Simulation summary

compound; method; remark; ΔVt [V]; increase in total thickness (Δd) [angstrom]; energy relative to the crystalline oxide, normalised per cation [eV]
amorphous SiO₂/HfO₂ with a mixed-oxide dipole layer (75% B, 25% Ac); r2SCAN meta-GGA; a learned potential made the glass; -0.301; 2.44; -0.208
amorphous SiO₂/HfO₂ with a mixed-oxide dipole layer (75% Al, 25% Te); r2SCAN meta-GGA; a learned potential made the glass; -0.056; 2.39; 0.230